* m-hafnium dioxide, Cu interstitial neighboring substitutional C on the O site (Cu$_\text{i}$–C$_\text{O}$), charge 0, spin 1/2, on the O site with 4 Hf at a mean 2.20 Å, about C1 symmetry, nucleus: Hf with 6 O at 2.04 to 2.31 Å and 1 C at 2.21 Å, 2.21 Å from the atom with the most spin: DD-PBE0 on HSE06 geometries integrated spin magnetization in the atom's Voronoi volume 0.009 electrons
* elemental silicon, Li interstitial neighboring substitutional Au (Li$_\text{i}$–Au$_\text{Si}$), charge -1, spin 1/2, about C1 symmetry, nucleus: Si with 3 Si at 2.32 to 2.36 Å, 1 Au at 2.41 Å and 1 Li at 2.69 Å, 3.81 Å from the atom with the most spin: PBEsol on HSE06 geometries integrated spin magnetization in the atom's Voronoi volume 0.062 electrons
* HfSiO4 in I41/amd, Si on Hf's site next to a vacancy of Hf, charge 0, spin 1, about C1 symmetry, nucleus: Si with 4 O at 1.60 to 1.70 Å, 4.42 Å from the atom with the most spin: DFT-HSE06 integrated spin magnetization in the atom's Voronoi volume -0.006 electrons, integrated s spin density inside the atomic PAW sphere -0.004 electrons, p contribution to the site's PAW-sphere spin magnetisation -0.009 electrons, N$_d$↑ − N$_d$↓ in the atom's PAW sphere 0.002 electrons
* α-aluminium oxide, substitutional Nb on the Al site (NbAl), charge 0, spin 1, about C3 symmetry, nucleus: Al with 6 O at 1.84 to 1.98 Å, 3.57 Å from the atom with the most spin, mean of 3 alike: DD-PBE0 on HSE06 geometries integrated spin magnetization in the atom's Voronoi volume 0.003 electrons